DFT results

Calculations on an isolated Br⁰–Lu⁰ atom pair (energy: CM frame, scattering: classical, potential: repulsive part, state: lowest found) with scalar-relativistic PBE0 (remark: not checked against measurements) yield a momentum-transfer cross section (at 100 eV) of 4.93 Å², a momentum-transfer cross section (at 300 eV) of 3.10 Å², a momentum-transfer cross section (at 1000 eV) of 1.72 Å² and a momentum-transfer cross section (at 3000 eV) of 0.963 Å². Calculations on O_i in a-In-Zn-O (In:Zn = 1:1) (at a site where it rests at charge 0 as a peroxide ion, with O bonded to Zn at 2.08 Å, In at 2.18 Å, and O bonded to Zn at 1.96 Å, In at 2.19 Å, Zn at 2.36 Å, Fermi level at the conduction band minimum, against ½O2) with r2SCAN (remark: a learned potential made the glass; not checked against measurements, and a related check on crystals missed; one site in one model) yield a formation energy (charge 0) of 0.86 eV and a formation energy (charge -2) of -0.29 eV. Calculations on an ordered alloy with Al substituting for 1 of 6 Ga atoms in Ga1 N1 (space group P6₃mc) (wurtzite phase, neutral Ga₅AlN₆ cell with P31m symmetry, under uniaxial tensile stress in the [0001] direction) with r2SCAN yield a distance between the Ga-N neighbours that the load stretches most (at 12.5% tensile strain) of 2.188 Å, a distance between the Ga-N neighbours that the load stretches most (at 13.6% tensile strain) of 2.233 Å, a distance between the Ga-N neighbours that the load stretches most (at 15% tensile strain) of 2.301 Å and a distance between the Ga-N neighbours that the load stretches most (at 17.5% tensile strain) of 2.605 Å. With CCSD(T)//PBE0-D3(BJ), we obtain for the gas-phase reaction In(NH2)(NMe2)2 → In(NMe2)2 + NH2 (remark: not checked against measurements; the program warned about an electronic state) a bond dissociation enthalpy at 298 K of 291.4 kJ/mol. With HSE06 on r²SCAN geometries, we obtain for the 72 In atoms in non-crystalline In₂O₃ (pristine, quenched model 4) (remark: such values missed their lab check, which had only other elements; a learned potential made the glass) a mean size of the quadrupole coupling C_Q of ¹¹⁵In (over all) of 200 MHz, a mean size of the quadrupole coupling C_Q of ¹¹⁵In (over the 30 bonded to 5 O) of 213 MHz and a mean size of the quadrupole coupling C_Q of ¹¹⁵In (over the 40 bonded to 6 O) of 194 MHz. Calculations on a defect pair of interstitial C and interstitial N (Cᵢ–Nᵢ) in diamond cubic Si (space group Fd3̄m) (charge 0, spin 1/2, about Cs symmetry, nucleus: Si with 1 C at 1.79 Å and 3 Si at 2.33 to 2.39 Å, 1.79 Å from the atom with the most spin) with HSE06 (remark: the isotropic part lacks core polarization) yield a principal ²⁹Si hyperfine value (smallest in size) of 30.0 MHz, a principal ²⁹Si hyperfine value (middle in size) of 30.6 MHz and a principal ²⁹Si hyperfine value (largest in size) of 33.1 MHz. Calculations on a defect pair of Si incorporated on the Hf sublattice and the O self-interstitial (Si_Hf–Oᵢ) in orthorhombic Hf1 O2 (space group Pca2₁) (ground-state configuration in each charge state) with HSE06 (remark: not checked against measurements) yield a relaxation volume (charge -2, Fermi level at the valence band top) of 8.6 Å³, a relaxation volume (charge -2, Fermi level at the conduction band bottom) of 5.8 Å³, a slope of the formation energy with tensile biaxial strain in the (001) plane (charge -2, Fermi level at the valence band top) of -21 meV/% and a slope of the formation energy with tensile strain under uniaxial stress along [100] (charge -2, Fermi level at the valence band top) of -16 meV/%. With rev-vdW-DF2, we obtain for the reaction Ir(Cp)* → Ir(cyclo[CCHCHCHCH])* + H* on Ir(211) (remark: this method missed its lab check) an activation barrier from the adsorbed reactant of 0.68 eV. With r²SCAN+rVV10, we obtain for vacancy-compensated Sc-doped Hf₀.₅Zr₀.₅O₂ (monoclinic, P21/c) with 12.5% Sc on cation sites and 3.12% vacancies on O sites (+2% biaxial strain relative to the polar phase's (111) plane, lowest-energy orientation for this phase, one Hf₁₄Zr₁₄Sc₄O₆₂ SQS cell) a volume per cation site of 33.63 Å³ and a mean in-plane stress (positive if tensile) of -1.9 GPa. With r2SCAN, we obtain for interstitial Pt (Ptᵢ) in beta-Ga₂O₃ (space group C2/m) (lowest-energy structure on the migration pathway) (remark: not checked against measurements) a lowest principal value of the elastic dipole (positive if it expands the crystal) (charge 0) of 16.0 eV, a middle principal value of the elastic dipole (positive if it expands the crystal) (charge 0) of 21.5 eV and a highest principal value of the elastic dipole (positive if it expands the crystal) (charge 0) of 27.8 eV. With HSE06 on r²SCAN+rVV10 geometries, we obtain for Cr-doped zinc-blende AlN (50% of cations replaced) (zero external stress, random alloy modelled by one Al₂₄Cr₂₄N₄₈ SQS) (remark: not checked against measurements; an electronic state is unsure) a highest filled level relative to the wurtzite phase's (aligned at the anions) of 0.31 eV and a lowest empty level relative to the wurtzite phase's (aligned at the anions) of 0.05 eV. With HSE06 (partly with r²SCAN force constants) + T-matrix and Boltzmann transport, we obtain for In incorporated on the Al sublattice (In_Al) in zinc blende AlP (N_defect = 1E+20 cm-3, zero defect charge) (remark: the same calculation in r2SCAN missed its lab check) a mean phonon-defect scattering rate from the force-constant change alone (1 THz) of 0.0054 ns⁻¹, a mean phonon-defect scattering rate from the force-constant change alone (1.5 THz) of 0.035 ns⁻¹, a mean phonon-defect scattering rate from the force-constant change alone (2 THz) of 0.18 ns⁻¹, a mean phonon-defect scattering rate from the force-constant change alone (3 THz) of 4.0 ns⁻¹, a mean phonon-defect scattering rate from the force-constant change alone (4 THz) of 29 ns⁻¹ and a mean phonon-defect scattering rate from the force-constant change alone (6 THz) of 14 ns⁻¹.